Computed values

We ran r²SCAN on LaGe in Pnma and found that its Ge NQCC (absolute value) is 54.0 MHz and its highest-frequency Ge NQR line is 8.87 MHz.
We ran r²SCAN on Y2Co7 in R-3m, No. 166 and found that its E_above_hull is 28 meV per atom, its DOS at the Fermi level is 0.73 per eV per atom and its bare Sommerfeld coefficient is 15.48 mJ/(mol K²).
When PtCu2Au in Cmmm, No. 65 is calculated with r²SCAN, the electric field gradient (EFG) V_zz at platinum nuclei is 10.0 ×10²¹ V/m² and the η of the EFG at Pt is 0.63.
When Ni12ZnSn3 in P4/mmm, No. 123 is calculated with r2SCAN with spin–orbit coupling, the magnetocrystalline anisotropy energy per unit volume is -0.0004 MJ/m³ and the magnetic anisotropy ΔE is -0.0001 meV per magnetic atom.
We ran r²SCAN on Ti3VMn2 in P4/mmm, No. 123 and found that its plasma energy ħω_p is 3.60 eV, its rms band velocity at the Fermi level is 2.67 ×10⁵ m/s, its product of electrical resistivity ρ and carrier mean free path λ is 11.1 ×10⁻¹⁶ Ω m², its min. plasma freq. is 2.26 eV, its maximum plasma frequency is 4.11 eV and its electrical resistivity times electron mean free path (ρ·λ) for transport along the best axis is 8.58 ×10⁻¹⁶ Ω m².
We ran r²SCAN on the a-Al0.8Y0.2O1.29N0.14–AlGaAs2 interface (remark: a learned potential made the glass; this method failed its lab check) and found that its insulator density is 3.499 g/cm^3 and its optical dielectric constant of the insulator is 3.098.
When Ti2TaPt9 in P4/mmm, No. 123 is calculated with r2SCAN with spin–orbit coupling, the μ_orb of Ta (spins ∥ a) is -0.023 Bohr magnetons.
When Ag(111) deposited on LiAlO2(100) (γ-LiAlO2 structure) is calculated with r2SCAN+rVV10, the separation between the metal and substrate slabs is 2.30 Å.
We ran r²SCAN on the 193Ir Mössbauer effect in La5CoIrAu2 in Cmc21, No. 36 and found that its Mössbauer quadrupole splitting of iridium is -1.50 mm/s, its electric field gradient (EFG) V_zz at iridium nuclei is -8.89 ×10²¹ V/m² and its η of the EFG at Ir is 0.77.
We ran r²SCAN on SrAuIn4 in Pmma and found that its Au NQCC (absolute value) is 231 MHz and its highest-frequency Au NQR line is 122 MHz.
We ran r²SCAN on the 197Au Mössbauer effect in V2AuC in R-3m, No. 166 and found that its Mössbauer quadrupole splitting of gold is -1.70 mm/s, its electric field gradient (EFG) V_zz at gold nuclei is -16.1 ×10²¹ V/m² and its η of the EFG at Au is 0.00.
When BiInS2 in C2/c is calculated with HSE06 with spin–orbit coupling, the undoped Seebeck coefficient along the best-conducting direction at 300 K is -1 μV/K, the undoped Seebeck coefficient along the best-conducting direction at 600 K is -1 μV/K, the undoped Seebeck coefficient along the best-conducting direction at 900 K is -2 μV/K and the Seebeck coeff. (intrinsic, 2nd most conductive direction, 600 K) is -4 μV/K.
When VInSn4 in P4/mcc, No. 124 is calculated with r²SCAN, the universal elastic anisotropy (A_U) is 0.79.
When the 193Ir Mössbauer spectrum of BaIr2Zn3 in Cmcm is calculated with r²SCAN, the Mössbauer quadrupole splitting of iridium is -5.91 mm/s, the electric field gradient (EFG) V_zz at iridium nuclei is -37.7 ×10²¹ V/m² and the η of the EFG at Ir is 0.33.
We ran r²SCAN on LaY2Pd in Pnma, No. 62 and found that its Curie temperature is 55 K, its mean-field critical temperature is 64 K, its Curie-Weiss temperature θ_CW is 64 K and its spin-wave bandwidth is 166 meV.
We ran r2SCAN with spin–orbit coupling on Sc3Co7Al2 in R-3m and found that its magnetocrystalline anisotropy energy per unit volume is 0.10 MJ/m³ and its magnetic anisotropy ΔE is 0.015 meV per magnetic atom.
We ran HSE06 with spin–orbit coupling on an AlxGa1−xN (x = 0.0625)/In0.25Al0.625Ga0.125N heterostructure (substrate: GaN(0001)) (remark: this method failed a lab check: barrier for holes) and found that its ΔE_v (Al0.0625Ga0.9375N relative to In0.25Al0.625Ga0.125N) is 0.176 eV.
We ran r²SCAN on the 193Ir Mössbauer effect in LaY2Mg3RhIr2 in Amm2, No. 38 and found that its Mössbauer quadrupole splitting of iridium is 2.59 mm/s, its electric field gradient (EFG) V_zz at iridium nuclei is 15.3 ×10²¹ V/m² and its η of the EFG at Ir is 0.78.
When RbSrHgCl5 in C2/c, No. 15 is calculated with r2SCAN+rVV10, the electric field gradient (EFG) V_zz at mercury nuclei is -10.2 ×10²¹ V/m², the η of the EFG at Hg is 0.95, the Hg NQCC (absolute value) is 95.3 MHz and the highest-frequency Hg NQR line is 54.3 MHz.
We ran r2SCAN with spin–orbit coupling on Fe6CoRh5 in Immm, No. 71 and found that its μ_orb of Co (spins ∥ a) is 0.065 Bohr magnetons.
We ran r2SCAN with HSE06 band edges on the point defect N_{O} in Hf3GeO8 in I-42m, No. 121 (8i, frac. coords. 0.21 0.21 0.41, growth conditions minimizing the defect's E_form) and found that its formation energy with the Fermi level at midgap is 1.96 eV.
We ran r2SCAN+U+rVV10 on RbTlFe2I8 in C2/m, No. 12 and found that its effective hole mass parallel to b is 2.0 m_0, its effective mass of holes at 4° to the bc-plane normal is 2.3 m_0 and its m* of holes at 4° from the c-axis is 8.9 m_0.
Experiment gives GdCBr (C2/m) a Néel temperature of 30 K (magnetic susceptibility) and a Curie-Weiss temperature of -37 K (magnetic susceptibility). When GdCBr in C2/m, No. 12 is calculated with r²SCAN, the Néel temperature is 62 K, the mean-field critical temperature is 93 K and the Curie-Weiss temperature θ_CW is -25 K.
We ran r²SCAN on interstitial Ag in amorphous HfSiO4 (mean over sites) (remark: the same calculation in HSE06 failed its lab check; a learned potential made the glass) and found that its (+/2+) defect level above the top of the valence band is -0.09 eV, its (0/+) defect level above the top of the valence band is 3.84 eV, its (-/0) defect level above the top of the valence band is 3.38 eV and its (-/+) defect level above the top of the valence band is 3.61 eV.